First-principles data

We ran DFT-r2SCAN on anti-ReO3-type sodium nitride and found that its density of states within about 0.4 eV of the Fermi energy is 0.681 states/eV per atom. We ran HISS on Pb substituting for Sn (site 2 of 3) in La4GaSn3 (Pmm2) (1 in 12) and found that its density of states within about 0.4 eV of the Fermi energy is 0.636 states/eV per atom. We ran DFT-HSE06 on Zn_Co (next to 2 Co and 10 Cu) in Co2PtCu5 intermetallic (Cmmm, orthorhombic) (1 in every 8 substituted) and found that its density of states within about 0.4 eV of the Fermi energy is 0.255 states/eV per atom, its spin polarization P close to the Fermi level is -14.75 % and its maximum local spin moment is 2.422 μB. When ordered Ni3Sn0.5Ge0.5Se4 (Imm2, orthorhombic) is calculated with DFT (LDA), the density of states within about 0.4 eV of the Fermi energy is 0.837 states/eV per atom.